First-principles data

GGA-PBEsol run on orthorhombic SnGe₉ (tin germanide) (Imm2), under 2 GPa finished: unit-cell parameter a = 4.042 Å, unit-cell edge length b = 20.22 Å, lattice constant c = 5.714 Å, ρ_calc = 5.495 g/cc, mean nearest-neighbor separation = 2.454 Å, shortest Sn–neighbor distance in the first coordination shell = 2.572 Å